Simulation summary

trigonal Na2ThP2 (space group P-3m1, trigonal) by HSE06 hybrid DFT => calculated least direct gap 2.25 eV, calculated band gap with spin-orbit coupling 1.94 eV, calculated least direct gap with spin-orbit coupling 2.20 eV
trigonal CsPm(SeO4)2 (space group P-3, trigonal) by HSE06 hybrid DFT (remark: 4f levels left out) => calculated least direct gap 6.20 eV
monoclinic HgAu2Te2 (space group C2/m, monoclinic) by HSE06 hybrid DFT => calculated least direct gap 1.01 eV, calculated band gap with spin-orbit coupling 0.44 eV, calculated least direct gap with spin-orbit coupling 0.98 eV
Y2SiI2 (space group P-3m1) by r2SCAN+rVV10 => calculated least direct gap 0.63 eV, calculated band gap with spin-orbit coupling 0.13 eV
orthorhombic CuNi3O4 (space group Cmmm, orthorhombic) by HSE06 hybrid DFT => calculated least direct gap 3.05 eV
Cs3Er2YS6 (space group C2/m) by HSE06 hybrid DFT (remark: 4f levels left out) => calculated least direct gap 3.38 eV
monoclinic MgMn2Br6 (space group C2/m, monoclinic) by HSE06 hybrid DFT => calculated least direct gap 4.33 eV
cubic Sr2NiIrO6 by HSE06 hybrid DFT => calculated least direct gap 1.89 eV
tetragonal ZnCoGeO4 (space group P4_122, tetragonal) by r2SCAN+U => calculated least direct gap 2.18 eV
triclinic LiI2Br (space group P1, triclinic) by HSE06 hybrid DFT => calculated least direct gap 1.92 eV, calculated band gap with spin-orbit coupling 1.84 eV, calculated least direct gap with spin-orbit coupling 1.87 eV
TbCrO4 (space group I4122) by HSE06 hybrid DFT (remark: 4f levels left out) => calculated least direct gap 2.31 eV
tetragonal BaAgP (space group I4_1md, tetragonal) by HSE06 hybrid DFT => calculated least direct gap 0.84 eV, calculated band gap with spin-orbit coupling 0.84 eV
trigonal BaAlRuO6 (space group P312, trigonal) by HSE06 hybrid DFT => calculated least direct gap 1.79 eV
cubic Rb2KAlH6 (space group Fm-3m, cubic) by r2SCAN meta-GGA => calculated least direct gap 3.84 eV
triclinic RbBiH2F8 (space group P-1, triclinic) by HSE06 hybrid DFT => calculated least direct gap 5.17 eV, calculated band gap with spin-orbit coupling 5.18 eV, calculated least direct gap with spin-orbit coupling 5.21 eV
tetragonal CuCrTeO6 (space group P4_2nm, tetragonal) by HSE06 hybrid DFT => calculated least direct gap 0.96 eV